First-principles data

Pb3Si3Ge2 (Pmm2) was studied in HSE12s, where its mean atomic volume equals 27.5 Å3/atom.
Within hybrid DFT (HSE06), ScTaB2 (Amm2) (remark: doubtful: it includes the strain energy of another functional's geometry) is found to have a heat of formation of -0.71 eV per atom.
BaAuGe3 (I4mm) (on the lattice of BaIrGe3) was studied in DFT (PBEsol), where its e-ph resistivity at room temperature (I ∥ ab) equals 9.763 micro-ohm cm, its phonon contribution to the c-axis resistivity at room temperature equals 54.13 micro-ohm cm, its electron-phonon coupling strength λ equals 0.294 and its electronic mean free path at room temperature equals 14.62 nm.
Within DFT (r2SCAN), SnB2TiS6 (R-3) is found to have a lowest q = 0 optical phonon frequency ν_opt (minus sign if imaginary) of 45.77 cm^-1.
Within SOGGA, TiAlO3 (R-3) is found to have a mean atomic volume of 9.5 Å3/atom.
Within DFT (LDA), δ-HfN is found to have a density of states N(E) averaged over approximately EF ± 0.2 eV of 0.291 states/eV per atom and an average band velocity magnitude at EF of 11.27 10⁵ m/s.
Within hybrid DFT (HSE06), Pb3STe2 (I4/mmm) is found to have a mean atomic volume of 32.1 Å3/atom.
Within DFT (LDA), ZnSnSbP (Cc) is found to have a mean atomic volume of 25.5 Å3/atom.